Al3PtSr2 in P6_3/mmc, No. 194 by r2SCAN => density of states at the Fermi energy 0.30 per eV per atom
Al8Co2Ce in Pbam, No. 55 by r2SCAN => density of states at the Fermi energy 0.39 per eV per atom
AuIr2Mg8 in C2/m, No. 12 by r2SCAN => density of states at the Fermi energy 0.34 per eV per atom
Zn5Pd6Zr in Cmmm, No. 65 by r2SCAN => density of states at the Fermi energy 0.28 per eV per atom